(010) monoclinic Ir₃Rh surface [No. 12], 8.1 Å film by LDA => electronic DOS in a window of about ±0.2 eV centered on the Fermi energy 1.299 states/eV per atom
1T-tantalum(IV) sulfide, 2D form, 4 layers by LDA => electronic DOS in a window of about ±0.2 eV centered on the Fermi energy 0.473 states/eV per atom
(001) B1 indium(III) nitride surface, 7.0 Å film by WC (remark: doubtful) => electronic DOS in a window of about ±0.2 eV centered on the Fermi energy 0.126 states/eV per atom
(112̄0) rhombohedral NiPt surface [No. 166], 4.0 Å film by PBEsol => electronic DOS in a window of about ±0.2 eV centered on the Fermi energy 1.778 states/eV per atom, electron spin polarization in an energy window around EF -71.20 %, maximum local spin moment 0.901 Bohr magnetons
LiZn, thin film exposing the (001) face, about 7 Å thick by LDA (remark: doubtful) => electronic DOS in a window of about ±0.2 eV centered on the Fermi energy 0.496 states/eV per atom
(100) tetragonal Cu₃SbSe₄ surface [No. 121], 8.4 Å film by PBEsol => electronic DOS in a window of about ±0.2 eV centered on the Fermi energy 0.684 states/eV per atom
(101̄0) hexagonal close-packed technetium surface, 11.8 Å film by r2SCAN => electronic DOS in a window of about ±0.2 eV centered on the Fermi energy 0.916 states/eV per atom
monoclinic TiSn₂Se₆ [No. 12], 2D form, 2 layers by LDA => electronic DOS in a window of about ±0.2 eV centered on the Fermi energy 0.274 states/eV per atom
CoFe, thin film exposing the (001) face, about 8 Å thick ({110} on the underlying cubic axes) by r2SCAN => electronic DOS in a window of about ±0.2 eV centered on the Fermi energy 0.558 states/eV per atom, electron spin polarization in an energy window around EF -59.13 %, maximum local spin moment 3.068 Bohr magnetons
ZrTiSi2 [Pmn21], (100) surface, 7.4 Å film by PBEsol => electronic DOS in a window of about ±0.2 eV centered on the Fermi energy 0.610 states/eV per atom
(001) orthorhombic CaAg surface [No. 63], 7.0 Å film by PBE => electronic DOS in a window of about ±0.2 eV centered on the Fermi energy 0.555 states/eV per atom
Ti3MoCo2 [Fmm2], (110) surface, 8.6 Å film by LDA => electronic DOS in a window of about ±0.2 eV centered on the Fermi energy 1.288 states/eV per atom
(112̄0) trigonal YAl₂Ge₂ surface [No. 164], 8.5 Å film by revPBE => electronic DOS in a window of about ±0.2 eV centered on the Fermi energy 0.589 states/eV per atom
(101̄0) trigonal AuCuIn₂ surface [No. 164], 3.6 Å film by AM05 (remark: doubtful) => electronic DOS in a window of about ±0.2 eV centered on the Fermi energy 0.603 states/eV per atom
(0001) hexagonal Mg₃Au surface [No. 194], 17.0 Å film by revPBE+D3(BJ) => electronic DOS in a window of about ±0.2 eV centered on the Fermi energy 0.332 states/eV per atom
WSi₂ (tungsten disilicide), thin film exposing the (001) face, about 8 Å thick, with As for the outermost Si by PBEsol => electronic DOS in a window of about ±0.2 eV centered on the Fermi energy 0.696 states/eV per atom
Ti2CN [P4/mmm], (110) surface, 4.2 Å film by PBEsol => electronic DOS in a window of about ±0.2 eV centered on the Fermi energy 0.356 states/eV per atom
(112̄0) rhombohedral TaGe₂Sb surface [No. 160], 7.3 Å film by PBEsol => electronic DOS in a window of about ±0.2 eV centered on the Fermi energy 0.451 states/eV per atom
hexagonal CrN (chromium mononitride) [No. 187], (112̄0) facet, 5.3 Å film by PBE (remark: doubtful) => electronic DOS in a window of about ±0.2 eV centered on the Fermi energy 0.790 states/eV per atom
orthorhombic AuIn₄ [No. 68] by RPBE => electronic DOS in a window of about ±0.2 eV centered on the Fermi energy 0.377 states/eV per atom
(100) orthorhombic CoCuSi₂ surface [No. 31], 3.4 Å film by PBE => electronic DOS in a window of about ±0.2 eV centered on the Fermi energy 0.539 states/eV per atom
WMoN2 [Pnnm], (100) surface, 9.9 Å film by PBEsol => electronic DOS in a window of about ±0.2 eV centered on the Fermi energy 0.456 states/eV per atom
LaAlGe [I41md], (110) surface, 7.6 Å film by LDA => electronic DOS in a window of about ±0.2 eV centered on the Fermi energy 0.504 states/eV per atom
(010) orthorhombic Hf₃CN₂ surface [No. 71], 4.6 Å film by PBE => electronic DOS in a window of about ±0.2 eV centered on the Fermi energy 0.398 states/eV per atom